Crystal  Space group  Case  Method  Remark  Result  experimental value
Ga2S3  I41md  -  r2SCAN  -  mean high-frequency relative permittivity 4.609; polarization-averaged long-wavelength refractive index 2.147; birefringence (ne − no) -0.040  Ga2S3 (β, monoclinic, Cc): size of the birefringence 0.0239 (single crystal); Ga2S3 (γ, F-43m): electronic permittivity 5.8 (298 K, infrared reflectivity)
AuC2N3  Cmcm  -  SOGGA  -  mean high-frequency relative permittivity 4.535; polarization-averaged long-wavelength refractive index 2.130  -
TlK4CuO2S  P4/mmm  -  PBEsol  doubtful  mean high-frequency relative permittivity 4.890; polarization-averaged long-wavelength refractive index 2.211  -
CaSiSeO6  P312  -  SOGGA11  -  mean high-frequency relative permittivity 3.236; polarization-averaged long-wavelength refractive index 1.799; birefringence (ne − no) -0.184  -
FrCs2ScF6  I4/m  -  PBEsol  -  mean high-frequency relative permittivity 2.416; polarization-averaged long-wavelength refractive index 1.554; birefringence (ne − no) 0.017  -
Na2ZrF6  P-31m  -  r2SCAN+D3(BJ)  -  mean high-frequency relative permittivity 2.043; polarization-averaged long-wavelength refractive index 1.429; birefringence (ne − no) 0.004  -
HfZr3O8  P1  -  r2SCAN+D3(BJ)-ATM  -  mean high-frequency relative permittivity 4.955; polarization-averaged long-wavelength refractive index 2.226  -
ZnSnO3  R32  -  PBEsol  doubtful  mean high-frequency relative permittivity 4.912; average κL at 300 K 5.825 W m⁻¹ K⁻¹; κ_lat ⊥ c at 300 K 5.513 W m⁻¹ K⁻¹; lattice thermal conductivity κL along c at 300 K 6.451 W m⁻¹ K⁻¹; direction-averaged lattice contribution to the thermal conductivity at 300 K with every element isotopically pure 5.885 W m⁻¹ K⁻¹; polarization-averaged long-wavelength refractive index 2.216  -
Cu2Al2SeTe3  C2  -  PBEsol  doubtful  mean high-frequency relative permittivity 9.850; polarization-averaged long-wavelength refractive index 3.139  -
K4Rb2Au4BrCl  I-4m2  -  PBEsol+D3(BJ)  doubtful  mean high-frequency relative permittivity 5.002; polarization-averaged long-wavelength refractive index 2.237  -
Tl2InH3F6  C2/m  -  r2SCAN  -  mean high-frequency relative permittivity 2.514; polarization-averaged long-wavelength refractive index 1.586  -
AuAl3As2Se2  P-4m2  -  r2SCAN  doubtful  mean high-frequency relative permittivity 8.227; polarization-averaged long-wavelength refractive index 2.868  -
Ca2BiI  R-3m  -  PBEsol  doubtful  mean high-frequency relative permittivity 7.908; polarization-averaged long-wavelength refractive index 2.812  -
InSiO3  P-31m  -  HLE16  -  mean high-frequency relative permittivity 3.181; polarization-averaged long-wavelength refractive index 1.784; birefringence (ne − no) 0.037  -
Hf2TiGeC4  P3m1  -  PBEsol  doubtful  mean high-frequency relative permittivity 14.53; average κL at 300 K 28.47 W m⁻¹ K⁻¹; κ_lat ⊥ c at 300 K 38.64 W m⁻¹ K⁻¹; lattice thermal conductivity κL along c at 300 K 8.137 W m⁻¹ K⁻¹; direction-averaged lattice contribution to the thermal conductivity at 300 K with every element isotopically pure 30.64 W m⁻¹ K⁻¹; polarization-averaged long-wavelength refractive index 3.812  -
wolframite-type ScTaO4  P2/c  -3% uniaxial strain along [010]  AK13  -  mean high-frequency relative permittivity 4.661; polarization-averaged long-wavelength refractive index 2.159  -
ordered ZnAl0.75Ga0.25AsO  P1  -  r2SCAN  doubtful  mean high-frequency relative permittivity 7.714; polarization-averaged long-wavelength refractive index 2.777  -
orthorhombic perovskite YInO3  -  -  PBEsol  -  mean high-frequency relative permittivity 4.664; polarization-averaged long-wavelength refractive index 2.160  -
ordered CsKCdTe1.5Se0.5  C2  -  r2SCAN  doubtful  mean high-frequency relative permittivity 5.396; polarization-averaged long-wavelength refractive index 2.323  -
KSnF3  P21/m  -  EV93  -  mean high-frequency relative permittivity 2.585; polarization-averaged long-wavelength refractive index 1.608  -
HfTiSn2C4  P3m1  -2% biaxial strain in the (11-20) plane  PBEsol  doubtful  mean high-frequency relative permittivity 12.24; polarization-averaged long-wavelength refractive index 3.499  -
ordered Mg0.25Cd0.75S0.5Te0.5  Fmm2  -  PBEsol  doubtful  mean high-frequency relative permittivity 6.986; polarization-averaged long-wavelength refractive index 2.643  -
PbCd2S3  Imm2  -  AM05  -  mean high-frequency relative permittivity 6.334; polarization-averaged long-wavelength refractive index 2.517  -
ordered Cd0.5Zn0.5S0.75Se0.25  Cmm2  +3.6% axial strain in the [010] direction  r2SCAN+D3(BJ)  -  mean high-frequency relative permittivity 5.771; polarization-averaged long-wavelength refractive index 2.402  -